According to r²SCAN, an added Co atom in a-GeO2 (charge state +2, E_F at midgap, averaged over the lowest-energy site of each cell) (remark: not checked against measurements; a learned potential made the glass) has an incorporation energy with respect to bulk Co of 0.18 eV and an insertion energy relative to an isolated Co atom of -4.45 eV. According to one-shot HSE06 on r²SCAN+rVV10 orbitals and geometries, an isolated slab with 6 metal-atom layers built from bulk P21/c Hf0.5Zr0.5O2 in the (001) orientation (Hf and Zr in alternate planes, 2×1 cell, bare, doped with 2 Sm for Hf and 1 O vacancy per 53 Å² cell, dopants in the second cation layer at the face with the lower vacuum level before doping) (remark: the same calculation in r2SCAN+rVV10 missed its lab check; includes a rearrangement of a face with the dopants in the middle) has a Sm dopant segregation energy from the center of the film (negative favors segregation) of 0.019 eV per Sm. At the ωB97X-D3(BJ) level, the gas-phase addition RuOF4 + HF → Ru(OH)F5 (remark: spin-contaminated) shows an entropy change of the reaction at 298 K and 1 bar of -106.1 J/(mol K) and a ΔZPVE from reactants to products of 2.2 kJ/mol. At the r²SCAN level, missing O atom with N added, near the boundary of amorphous SiO2 on amorphous InGaZnO4 (3.1 Å from interface 2 on the amorphous InGaZnO4 side) (remark: one site in one model; shallow levels aren't counted; the passivant doesn't stay bonded at the defect; includes a wider rearrangement of the stack; a more oxidized form may be more stable; its depth differs with its charge) shows a stable charge state at the VBM of amorphous InGaZnO4 of 5 e and a defect charge state with the Fermi level at the conduction band edge of amorphous InGaZnO4 of -1 e. According to r²SCAN, an O atom (neighbours Zn at 1.99 Å (which has 4 O), Zn at 2.01 Å (4 O), In at 2.01 Å (3 O); 3.89 Å from the defect) at an O vacancy holding one H (charge 0; as H on metal; the missing O was bonded to 1 In and 2 Zn; nearest metals Zn at 1.6 Å, In at 2.1 Å, Zn at 2.3 Å, In at 2.9 Å and Zn at 3.4 Å) in amorphous oxide of In and Zn in the atomic ratio 1:1 (remark: not checked against measurements; a learned potential made the glass; this form is never the stable one in HSE06) has an isotropic ¹⁷O hyperfine constant a_iso of -20.8 MHz, a smallest-magnitude principal component of the oxygen-17 hyperfine interaction of -8.2 MHz, an oxygen-17 principal hyperfine parameter A of intermediate magnitude of -8.8 MHz and a ¹⁷O HFC tensor principal value of greatest magnitude of -45.5 MHz. According to rev-vdW-DF2, atomic Cl adsorbed on Co/Si-terminated CoSi(100) precovered with 1.3 iPr-amd per nm² (1.56 nm² cell, iPr-amd: N,N'-diisopropylacetamidinate) (remark: this method missed its lab check on clean surfaces) has an E_ad (negative = bound) of -3.55 eV. According to r²SCAN on HSE06 geometries, a boron-site vacancy in h-BN (space group P63/mmc) (at the measured lattice, charge 0, spin 1/2, about C2v symmetry, nucleus: N with 2 B at 1.40 to 1.41 Å, with the most spin, mean of 2 alike) (remark: may be spin-contaminated; in a test radical the isotropic part was over 25% off the all-electron value) has an a_iso(¹⁴N) of 90.7 MHz and a nitrogen-14 anisotropic hyperfine parameter (A∥ − a)/2 of 38.8 MHz. According to harmonic transition-state theory on RPBE//rev-vdW-DF2, Al(CH3)2Cl* → Al(CH3)2* + Cl* on Al/Ni-terminated NiAl(110) with 7.5 preadsorbed CH3 per nm² (A = 0.94 nm²) (remark: the layer rearranges into a higher form than its reference, and a lower one may exist; an adsorbed state may be short-lived; the layer has a lower arrangement that the search missed; the barrier may be far too high, as the path may not begin at the reactant's lowest pose) has a log10 of the reverse rate constant in s⁻¹ at 300 °C, per site at unit coverages of 2.9. At the RPBE ΔSCF on r²SCAN+rVV10 geometries level, an O atom (bonded to N, and to Co of the surface) of intact adsorbed N2O on adsorbate-free Co(0001) (adsorbed at an areal density of 1.19/nm²) (remark: not checked against measurements; at best metastable, as a reacted form is lower) shows a ΔBE(O 1s) vs. O bonded to N in N2O(g) (adsorbate-free surface work function Φ added) of -6.68 eV. At the ωB97M-V//ωB97X-D3(BJ) level, the gas-phase dissociation SnMe3(dmae)⁺ → SnMe3 + dmae⁺ (rearranged) (dmae: 2-dimethylaminoethoxo) (remark: not checked against measurements) shows a ΔE of dissociation at 0 K of 1.12 eV. At the r²SCAN on HSE06 geometries level, a defect pair of lanthanum on the aluminum site and gallium on the aluminum site in alpha-Al2O3 (charge -1, spin 1/2, about C1 symmetry, nucleus: O with 3 Al at 1.82 to 1.94 Å, 1 Ga at 2.13 Å and 1 La at 2.80 Å, 2.13 Å from the atom with the most spin) (remark: this charge is never the stable one; in a test radical the isotropic part was over 25% off the all-electron value) shows a ¹⁷O hyperfine coupling (A_xx + A_yy + A_zz)/3 of -180 MHz and a ¹⁷O dipolar hyperfine coupling T (A∥ = a_iso + 2T) of -17.3 MHz. At the HSE level, a defect pair of scandium on the gallium site and arsenic on the nitrogen site in wurtzite GaN (charge +2, spin 1, about Cs symmetry, nucleus: N with 4 Ga at 1.91 to 1.97 Å, 3.24 Å from the atom with the most spin, mean of 2 alike) shows an a_iso(¹⁴N) of 3.36 MHz, a nitrogen-14 anisotropic hyperfine parameter (A∥ − a)/2 of 2.52 MHz, an e²Qq/h (¹⁴N) of -0.47 MHz, a quadrupolar asymmetry parameter η_Q of 0.85, a spin-up minus spin-down electron count in the atom's Voronoi cell of 0.095 electrons and a net s-electron spin within the atom's projector augmented-wave sphere of 0.004 electrons.